When the (100) surface of Ge9C [Imm2] (3.8 Å film) is calculated with WC, the ionization energy is 4.92 eV. When a two-dimensional (2D) nanosheet of YZnPS is calculated with HISS, the ionization energy is 7.13 eV. We ran PBEsol+D3(BJ) on a (100)-oriented surface of strontium chloride (SrCl4) [P-1] (20.3 Å thin film) and found that its ionization energy is 7.25 eV. We ran DFT-HSE06 on the neutral point defect V(Cd) in a sheet of cadmium manganese bromide (CdMn2Br6) (36 atoms/cell) and found that its ionization energy is 7.02 eV. When a (010)-oriented surface of cesium lithium iodide (Cs2Li3I5) [C2/m] (9.3 Å thin film) is calculated with DFT-HSE06, the ionization energy is 6.37 eV. We ran DFT-HSE06 on a sheet of PtSe2 and found that its ionization energy is 6.01 eV. When cubic double perovskite Cs2KInCl6(110) surface (7.7 Å thin film) is calculated with DFT-HSE06, the ionization energy is 7.43 eV. We ran DFT-r2SCAN on La2NSeF(010) surface [C2/m] (8.1 Å thin film) and found that its ionization energy is 4.03 eV.